First-principles data

PBEsol on HSE06 geometries predicts that a substitutional zinc impurity at the gallium site in monoclinic Ga2O3 (charge +1, spin 1, on the Ga site with 4 O at a mean 1.84 Å, about Cs symmetry) has an integrated spin density summed over all Ga sites of -0.03 electrons, an integrated spin density summed over all O sites of 2.00 electrons and an integrated spin density summed over all Zn sites of 0.03 electrons.

ωB97M-V/SMD//B3LYP-D4 with no outer waters predicts that aqueous [Cd(C2H6O7P2)(H2O)4] (octahedral, singlet, ligand bound by 2 phosphoryl O, protonated at alcohol O and phosphoryl O ×2; ligand, in any protonation state: 1-hydroxyethane-1,1-diphosphonate) has an energy of the highest occupied molecular orbital of -9.692 eV, an E_LUMO (possibly a diffuse state) of 0.439 eV, an implicit-solvent free energy of solvation of -230.3 kJ mol⁻¹ and a molecular dipole moment of 15.86 D.

PBE0-D3(BJ) on r²SCAN+rVV10 geometries gives amorphous Ta2O5 (over 5 cells of 105 atoms) (remark: a learned potential made the glass) a theoretical median zone-center bandgap with tail states included of 5.52 eV.

r2SCAN meta-GGA gives zinc blende ZnO with In on 4.17% of the cation sites and compensating vacancies on 2.08% of the cation sites (stress-free, one quasi-random Zn45In2O48 cell) (remark: not checked against measurements) a cell length a of 4.571 Å.

r²SCAN+rVV10 predicts that RuO4 adsorbed on a full inhibitor layer of iodoethane (bound by EtI → C2H4* + I* + ½ H2; 2.5 per nm²), less one molecule per cell, on bare Ru(0001) (1.57 nm² cell) has a nearest-neighbor distance from the molecule's O to surface Ru of 1.94 Å, a z(Ru, precursor) − z(top heavy atom, undisturbed layer) of 0.5 Å and an adsorbate net charge from Bader analysis of -1.44 e.

DD-PBE0 predicts that an O vacancy holding one H in amorphous In-Sn-Zn oxide (In:Sn:Zn = 3:1:2) (mean over sites, Fermi level at the conduction band minimum, against ½O2 and ½H2) (remark: a learned potential made the glass; not checked against measurements) has a defect formation energy, q = +1 of 2.91 eV.

r2SCAN meta-GGA gives Si2W (I4/mmm) (C11b structure, under a constant hydrostatic pressure of 8 GPa, in shear on (110) along [1-11], other stresses relaxed, stress and strain counted from the hydrostatic state) a strain normal to the shear plane at 1.4% shear strain of 0.0 %, a strain normal to the shear plane at 3.5% shear strain of 0.1 %, a strain normal to the shear plane at 7% shear strain of 0.4 %, a strain normal to the shear plane at 10.5% shear strain of 0.8 %, a strain normal to the shear plane at 14% shear strain of 1.4 % and a strain normal to the shear plane at 17.5% shear strain of 2.1 %.

PBE0-D3(BJ)/SMD//B3LYP-D4 predicts that the solution-phase oxidation by HO2⁻ of the Ge–Si linkage in Ge(SiH3)(OH)2–SiH3 (a cluster mimicking SiGe, with water as solvent) (1 further explicit water, etchant at 1 mol/L, multistep oxidation) (remark: this method missed its lab check; the change with temperature is unreliable; with so few waters the separated reactants lie too high, so the etchant seems too reactive; ωB97M-V's barriers for Ge and SiGe are far above those from measured etch rates) has a log10 of the pseudo-first-order Eyring rate constant per bond in s⁻¹ at 80 °C and 1 mol/L etchant of 8.2.

r2SCAN meta-GGA gives Ag at the Σ27 (115)[1-10] symmetric tilt grain boundary in fcc Cu (substituting for Cu, 3.01 solute atoms per nm²) (remark: may depend on the cell's size) a min. Ag-Ag interatomic distance, d_min of 2.53 Å, a shortest Ag–Cu interatomic distance of 2.65 Å, a q_Bader(Ag solute) of -0.06 e and a dilation normal to the GB plane relative to the clean GB of 0.13 Å.

binary-encounter-Bethe (BEB) theory on Hartree-Fock orbitals with an ωB97M-V threshold gives gaseous AlMe2(OAc) (name: (acetato)dimethylaluminium) (remark: not checked against measurements) a Maxwellian electron-impact ionization rate coefficient at T_e = 2 eV of 2.4e-16 m³/s, a Maxwellian electron-impact ionization rate coefficient at T_e = 3 eV of 2.2e-15 m³/s, a Maxwellian electron-impact ionization rate coefficient at T_e = 5 eV of 1.6e-14 m³/s and a Maxwellian electron-impact ionization rate coefficient at T_e = 10 eV of 9.3e-14 m³/s.

binary-encounter-Bethe (BEB) theory on Hartree-Fock orbitals with an ωB97M-V threshold gives gaseous AlH3(OMe2) (name: (dimethyl ether)trihydridoaluminium) (remark: not checked against measurements) a total ionisation cross section σ_ion for 70 eV electrons of 11.4 Å², a total ionisation cross section σ_ion for 100 eV electrons of 10.9 Å², a total ionisation cross section σ_ion for 200 eV electrons of 8.50 Å², a total ionisation cross section σ_ion for 500 eV electrons of 4.93 Å² and a total ionisation cross section σ_ion for 1000 eV electrons of 2.97 Å².

r²SCAN+rVV10 on r²SCAN geometries predicts that an added Na atom in a-SiCN:H (H content 39 at.%) (charge +1, Fermi level at mid-gap, mean over cells' lowest sites) (remark: not checked against measurements; the glass is a bond-switching model; the glass settled further in some cells) has a solution energy referenced to bulk Na of -0.48 eV and a solution energy (atomic Na reference) of -1.61 eV.

PBE0-D3(BJ)//ωB97X-D3(BJ) predicts that the reactant complex of the gas-phase reaction MoCp2 + HOSiH2OSiH2OH → MoH(OSiH2OSiH2OH)Cp2 (triplet; second reactant: a molecular model of a pair of neighbouring silanols; surface modeled: silica) (remark: not checked against measurements) has an enthalpy relative to the separated reactants at 298 K of -50.6 kJ mol⁻¹.

a collision-limit estimate on ωB97M(2)//PBE0-D3(BJ) with Lindemann falloff predicts that the gas-phase reaction Al(C2H5)2(CH3O) → Al(C2H5)(CH3O) + C2H5 (remark: not checked against measurements) has a log10 of the upper-bound first-order rate constant (s⁻¹) at 300 °C under 100 Pa of N2 of -9.5.

ωB97M-V/C-PCM//B3LYP-D4 predicts that the aqueous cleavage of the Ti-N bond of Ti(OH)3-NHTi(OH)3 (a cluster model of the oxidised surface of a nitride of Ti) by water (helped by NH3) (3 further explicit waters, etchant at 1 mol/L, hydrolysis) (remark: this method missed its lab check; the change with temperature is unreliable; the metal has fewer neighbors than in many solids, so may react far more easily than its film; the metal may hold too few waters; ωB97M-V's barriers on metals are below measured ones; forms with a further bridge, which can be much lower, were left out) has a log10 of the pseudo-first-order Eyring rate constant per bond in s⁻¹ at 80 °C and 1 mol/L etchant of 8.8.

LAK on r²SCAN geometries gives an O atom (bonded to 2 In, 1 Ga and 1 Zn; 3.24 Å from the defect) at an O vacancy (charge +2; the missing O was bonded to 3 In and 1 Ga; nearest metals Ga at 2.1 Å, In at 2.5 Å, In at 2.5 Å, In at 2.6 Å and Zn at 2.8 Å) in amorphous indium gallium zinc oxide with an atomic ratio of In:Ga:Zn = 4:1:1 (remark: such values missed their lab check; a learned potential made the glass; the sign means little, as η is near 1) a ¹⁷O quadrupolar coupling constant C_Q of -2.30 MHz.

ωB97M(2)//PBE0-D3(BJ) gives the gas-phase reaction Mo(CO)5(PF3) → Mo(CO)4(PF3) + CO (remark: this method missed its lab check) a BDE at 298 K of 170.5 kJ mol⁻¹.

CCSD(T)//ωB97X-D3(BJ) gives the gas-phase dissociative ionization e⁻ + NsBu2 → CH3CH2CH(CH3)N + CH3CHCH2CH3⁺ + 2 e⁻ (parent molecule: di-sec-butylaminyl radical) (remark: not checked against measurements) a thermochemical onset at 0 K of 10.46 eV.

r2SCAN meta-GGA predicts that Bi at the Σ7 (321)[-111] symmetric tilt grain boundary in fcc Au (one solute atom per 0.95 nm²) (remark: this method missed its lab check) has an E_seg,min (from a bulk Au substitutional site, negative if bound) of -0.61 eV.

HSE06 hybrid DFT gives Ca on Zr's site in monoclinic ZrO2 (P21/c) (net spin 1 μB at charge -1 and 0 μB at charge -2) (remark: one charge is never the lowest (negative U); from an extrapolated curve; such values missed their lab check) a lattice relaxation energy in charge state -1, starting from the relaxed structure of charge state -2 of 1.18 eV and a Huang–Rhys factor for lattice relaxation after the charge-state change -2 → -1, evaluated in charge state -1 of 28.

r2SCAN meta-GGA predicts that cleavage along the (111) plane of SZn (F-43m) (cut between atomic planes 2.34 Å apart, with Zn outermost on one side and S on the other) (remark: not checked against measurements; may depend on the slab's thickness) has a relaxed W_sep (1×1 cell, total for the two surfaces) of 3.17 J m-2, an ideal work of separation W_sep to create two unrelaxed surfaces of 3.25 J m-2 and a rigid decohesion energy per bond crossing the cleavage plane of 2.56 eV.

HSE06 hybrid DFT gives Sn-doped tetragonal Hf0.5Zr0.5O2 (P42/nmc) with 18.8% of the cation sites substituted (stress-free, one quasi-random Hf13Zr13Sn6O64 cell) (remark: not checked against measurements; the tetragonal cell is distorted, and is tetragonal only on average) a shortest pseudocubic lattice parameter of 5.063 Å, a b_pc (a_pc ≤ b_pc ≤ c_pc) of 5.091 Å and a longest edge of the pseudocubic cell of 5.329 Å.

B2GP-PLYP-D3(BJ)//ωB97X-D3(BJ) gives the gas-phase dissociative electron attachment e⁻ + Hf(OMe)4(NCMe) → Hf(OMe)3(NCMe)⁻ + OCH3 (NCMe: acetonitrile) (remark: not checked against measurements) a thermochemical onset at 0 K of 3.88 eV.

r²SCAN+rVV10 + spin-orbit coupling predicts that Te-site F in free-standing 2H-WTe2 single layer (remark: such values missed their lab check) has an E(2-/-) - E_VBM of 1.47 eV, an E_CBM - E(2-/-) of -0.62 eV and a Fermi-level position of the -1/-2 charge-state transition, with the vacuum level as zero of -3.12 eV.

transition-state theory with Eckart tunneling on ωB97M-V//ωB97X-D3(BJ) predicts that the protonolysis reaction IrF6 + CH3CH(CH3)OH → Ir(CH3CH(CH3)O)F5 + HF in the gas phase (remark: this method missed its lab check on rates; strong spin-orbit coupling is left out) has a log10 k at 100 °C (high-pressure limit, k in cm³ molecule⁻¹ s⁻¹) of -23.5, a log10 k at 200 °C (high-pressure limit, k in cm³ molecule⁻¹ s⁻¹) of -21.3, a log10 k at 300 °C (high-pressure limit, k in cm³ molecule⁻¹ s⁻¹) of -19.9 and a log10 k at 400 °C (high-pressure limit, k in cm³ molecule⁻¹ s⁻¹) of -18.8.

rev-vdW-DF2 gives the reaction Ni(tmeda)* → Ni* + tmeda* on Ni(111) (tmeda: tetramethylethylenediamine) (remark: this method missed its lab check; DFT didn't follow the whole path) an E_a from the adsorbed reactant of 1.61 eV.

transition-state theory on ωB97M-V//PBE0-D3(BJ) predicts that the gas-phase reaction VMe4 + H2O → VMe3(OH) + CH4 (remark: not checked against measurements; the barrier from the reactants' complex may be much higher) has a log10 of the reaction frequency per molecule (s⁻¹) in 100 Pa of co-reactant at 200 °C of -1.6, a log10 of the reaction frequency per molecule (s⁻¹) in 100 Pa of co-reactant at 300 °C of -0.9 and a log10 of the reaction frequency per molecule (s⁻¹) in 100 Pa of co-reactant at 400 °C of -0.5.

transition-state theory on rev-vdW-DF2//r²SCAN+rVV10 gives the reaction OH* + PhPO3H2 → C6H6O3P* + H2O (PhPO3H2 = phenylphosphonic acid) on amorphous HfO2 with 6.7 OH/nm² (1.19 nm² cell, gas at 10 Pa) (remark: this method missed its lab check on sticking probabilities; no saddle was found; one patch of a glass that a learned potential made; other bonds change too; with estimated vibrations) a base-10 logarithm of the per-site net rate in s⁻¹ at 150 °C, assuming no competing reactions of 4.3, a base-10 logarithm of the per-site net rate in s⁻¹ at 250 °C, assuming no competing reactions of 1.3, a base-10 logarithm of the per-site net rate in s⁻¹ at 350 °C, assuming no competing reactions of 0.8 and a base-10 logarithm of the per-site net rate in s⁻¹ at 450 °C, assuming no competing reactions of 0.8.

optB86b-vdW on r²SCAN geometries predicts that vacancy-mediated migration of ruthenium in NV2 (P-31m) (on V's site, paired with a vacancy of V, rich limits set by the pure elements or spontaneous vacancies, ignoring other compounds) (remark: the same calculation in r2SCAN missed its lab check; a lower path may be missing; diffusion in real samples may be far faster) has an activation energy of diffusion with equilibrium vacancies, V-rich of 5.12 eV and an activation energy of diffusion with equilibrium vacancies, N-rich of 3.48 eV.

r2SCAN meta-GGA gives an In atom (bonded to 6 O; 3.70 Å from the defect) at interstitial H (charge +1; as a hydroxyl; nearest metals Ga at 2.3 Å, In at 2.5 Å, In at 2.8 Å, In at 3.1 Å and Zn at 3.2 Å) in amorphous InGaZnO4 (cooled at 3 K/ps) (remark: such values missed their lab check, which had only other elements; a learned potential made the glass) a ¹¹⁵In quadrupolar coupling constant C_Q of 114 MHz and an EFG tensor asymmetry of 0.62.

optB86b-vdW on r²SCAN geometries gives Zn migration by the vacancy mechanism in HfN (Fm-3m) (on N's site, paired with a vacancy of N) (remark: not checked against measurements) an impurity–vacancy binding energy (positive if attractive) of 0.24 eV.

GGA-PBEsol gives GaN (wurtzite), Sc content 33.3% of cation sites ((0001) film at +1% biaxial strain, one quasi-random Ga32Sc16N48 cell, lowest unconstrained path found for polarization reversal in 48 formula units) (remark: not checked against measurements) an activation barrier for ferroelectric switching of 74.2 meV per formula unit.